* tetragonal ZrCo2Ni4 [I4/mmm], (101) slab, t_film = 3.7 Å: BEEF-vdW electronic density of states near the Fermi level (within about 0.2 eV) 1.225 states/eV per atom, spin polarization around the Fermi energy -65.69 %, highest spin magnetic moment among all atomic sites 1.696 Bohr magnetons